Compound; Symmetry; Case; Functional; Remark; Substitutional energy [eV]
Hf2S2SeTe; No. 156; Zr substitutional on Hf (ZrHf) (6-fold site), 1 in every 8 substituted; optB88-vdW; doubtful: it includes the strain energy of another functional's geometry; 0.0
KTiPBr2; No. 187; Se substitutional on P (SeP), 1 in every 7 substituted; GGA-PBEsol; -; -1.4